Computed values

delafossite YCuO2 (R-3m), Ca substituting for Y, 1 in 7
functional: LDA+U
computed largest Eg near the Fermi energy: 2.740 eV
computed E_LUMO − E_HOMO: 0.000 eV
observed: undoped YCuO2 (phase not stated): optical gap = 3.5 eV

Ag1 Au2 Zn1(110) surface (P4/mmm), 4.2 Å thick film
functional: BEEF-vdW
remark: doubtful
work function φ: 4.69 eV

C8 Mo3 Si5 (R3m), P dopant on a Si site (site 4 of 5), doped with 20% phosphorus
functional: SCAN+rVV10
density of states within about 0.4 eV of the Fermi energy: 0.413 states/eV per atom

Zr2PdGa (P4/mmm), (110) surface, 6.4 Å film
functional: v2-sregTM
work function φ: 3.99 eV

CsAgBiCl6 (C2)
functional: SevenNet-0 (machine-learned potential)
bulk modulus B: 12 GPa

In1 N2 Y3 (P6_3/mmc)
functional: GGA-PBEsol
lattice parameter a: 3.468 Å
unit cell dimension c: 21.27 Å

Ga1 In1 S1 Te1 (P-6m2), Sb dopant on a Te site, site fraction 1/8
functional: PET-OMat-S+D3(BJ) (machine-learned potential)
substitution energy E_sub: 1.06 eV

Cl4 Cs1 H2 Rb1 (I422)
functional: GGA-PBEsol
heat of formation: -1.35 eV/atom

Cd2 Cu4 Ge2 S1 Se1 Te6 (Cm)
functional: LDA
remark: doubtful: it includes the strain energy of another functional's geometry
E_mix (ref. Cu2CdGeSeTe3 and Cu2CdGeSTe3, both Cm): 0.190 meV atom⁻¹

C1 Nb1 Sn1 Ti1 (P-3m1), neutral vacant C site (next to 6 Nb), 32-atom cell, chemical potentials of the pure elements
functional: SevenNet-0 (machine-learned potential)
energy of formation: 1.68 eV

F1 O3 Se1 Y1 (P2_1/c), S dopant on a Se site, site fraction 1/4
functional: HSE06
computed largest Eg near the Fermi energy: 5.518 eV
computed E_LUMO − E_HOMO: 5.518 eV

Mo1 Ti2(001) surface (I4/mmm), 4.7 Å thick film
functional: HSE06
density of states within about 0.2 eV of the Fermi energy: 1.015 states/eV per atom

Al2 N4 Sc1 Y1 (R3m)
functional: PET-OMat-S (machine-learned potential)
c44: 125.3 GPa
Poisson's ratio from the Hill-averaged bulk and shear moduli: 0.236
longitudinal wave speed cL in a polycrystal: 8.774 km s⁻¹
polycrystalline transverse sound velocity: 5.159 km s⁻¹
θD from elastic constants: 771.3 K

Al3 Cu4 W1, thin film exposing the (110) face, thickness of about 8 Å, with substitution of the outermost Al by Ir
functional: GGA-PBEsol
⟨dNN⟩: 2.505 Å
geometric thickness (center to center of the outermost atoms): 6.422 Å
separation between a replacement atom and the closest atom in the rest of the thin film: 2.517 Å

Mo2 S3 Se3 V1 (Cm), two-dimensional crystal, 1L nanosheet
functional: SCAN+rVV10
remark: doubtful
work function φ: 5.61 eV

C1 Ge1 Mn3 (I4/mcm)
functional: HSE06
remark: doubtful
magnetic moment per atom: 2.39 μ_B/atom

Ge1 In1 Te3 (P2_1/m)
functional: GGA-PBEsol
remark: without LO-TO splitting
highest Γ-point phonon frequency: 185 1/cm

Cr4 Hf1 Zr1 (F-43m), vanadium dopant on a Cr site, site fraction 1/16
functional: GGA-PBEsol
density of states within about 0.4 eV of the Fermi energy: 0.841 states/eV per atom

Mg1 Se1 Te3 Zn3 (Cm), neutral vacant Te site (next to 4 Zn), 32-atom cell, chemical potentials of the pure elements
functional: AM05
remark: doubtful: it includes the strain energy of another functional's geometry
energy of formation: 2.84 eV

Nb7 Rh1 (R-3m), neutral interstitial H, supercell of 32 atoms
functional: HSE06
density of states within about 0.4 eV of the Fermi energy: 0.655 states/eV per atom

Al2 Ni1 Sr1(11-20) surface (R3m), 6.3 Å thick film
functional: GGA-PBEsol
computed bandgap: 0.00 eV

PtSeTe (P3m1), (11-20) surface, 7.9 Å film
functional: LDA
work function φ: 5.31 eV

Hg3ZrSe2Cl6 (P21/c)
functional: HSE06+D3
computed largest Eg near the Fermi energy: 3.904 eV
computed E_LUMO − E_HOMO: 3.904 eV

Al5 As5 In1 Sb1 (Cm), neutral interstitial In, supercell of 36 atoms
functional: r²SCAN
maximum change in position of a host atom: 0.121 Å

Cs2 F6 K1 Ni1 (Fm-3m), Ba dopant on a Cs site, site fraction 1/8
functional: r²SCAN
lattice parameter a: 8.908 Å
avg. dopant–NN distance (12 neighbors): 2.948 Å
atomic volume change ΔΩ/Ω0: -0.200 %

S3 Sn1 Sr2(001) surface (C2/c), 4.0 Å thick film
functional: r²SCAN
surface energy per unit area: 0.60 J m-2

manganese (P6_3/mmc), neutral interstitial Mn, supercell of 36 atoms
functional: r²SCAN
maximum change in position of a host atom: 0.948 Å

Ca4 N4 Ti1 (P-1), Bi dopant on a Ti site, site fraction 1/4
functional: GGA-PBEsol
total spin magnetic moment of the cell: 1 Bohr magnetons
maximum local spin moment: 0.327 Bohr magnetons

Mg1 Pt1 Rh2 (P4/mmm), neutral vacant Pt site, supercell of 32 atoms
functional: HSE06
density of states within about 0.4 eV of the Fermi energy: 0.557 states/eV per atom

In2 S1 Te1(110) surface (Pmn2_1), 6.3 Å thick film
functional: GGA-PBEsol
valence band maximum below the vacuum level: 5.17 eV

Al2 C2 V3 W1(11-20) surface (P3m1), 4.4 Å thick film
functional: GGA-PBEsol
density of states within about 0.2 eV of the Fermi energy: 0.561 states/eV per atom

Nb1 O4 V1 (Pmma)
functional: r²SCAN
lattice parameter a: 3.932 Å
lattice constant b: 6.212 Å
unit cell dimension c: 8.788 Å
ρ_calc: 3.215 g/cm3
⟨dNN⟩: 1.852 Å
min. internuclear distance: 1.805 Å